Simulation summary

| compound | space group | theory | result |
|---|---|---|---|
| TaV2B | Cmcm, No. 63 | r2SCAN meta-GGA | V/N 12.4 Å³/atom |
| Y8GeTe4S3 | R-3m | r2SCAN+rVV10 | ħω_p (intraband, unscreened) 3.15 eV; minimum unscreened plasma energy over polarizations 2.08 eV; first (lowest) plasmon energy 16.51 eV; solar energy absorption of an opaque layer 55 %; fraction of daylight transmitted by a 10-nm-thick film 48 %; width of the energy range where the principal components of Re ε differ in sign 0.62 eV |
| Sc3Ru2Ir | P4/mmm, No. 123 | r2SCAN meta-GGA | reflectance dip wavelength 460 nm; reflectivity at the dip 38 % |
| K2SrPbF8 | P2/m | r2SCAN meta-GGA | electron DOS effective mass 1.5 m_e; effective density of states for electrons at room temperature 4.6e+19 per cm³; valence-band hole effective mass 5.5 m_e; mh* (DOS) 12 m_e; Nv at room temperature 1e+21 per cm³; energy offset between the first and second valence bands 0.14 eV |